Computed values

SiH3F adsorbed on Si-terminated IrSi(011) (axes b < a < c) by rev-vdW-DF2 (remark: some starts fell apart, so it may be short-lived) → F-Si bond length within the adsorbate 1.61 Å, longest Si-H bond length within the adsorbate 1.51 Å
SiF4 adsorbed on Si-terminated tetragonal MoSi2(112) by rev-vdW-DF2 → F-Si bond length within the adsorbate 1.57 Å